compound, system, method, remark, mean initial-state Si 2p binding energy shift relative to the average in the Si interior [eV], "min ΔEB(Si 2p, initial state) relative to the Si interior mean [eV]", max. initial-state Si 2p BE shift (vs. mean BE in the Si interior) [eV]
SiO2/Si(110) structure after nitridation, model's 19 Si atoms bonded to four O in the amorphous SiO2 in a stack, PBEsol on HSE06 geometries, atoms' shifts narrowly missed their lab check; one small model of the interface; the frozen core made Si's shifts 12% too large in test molecules; includes this model's interface dipole, 1.35, 1.02, 1.71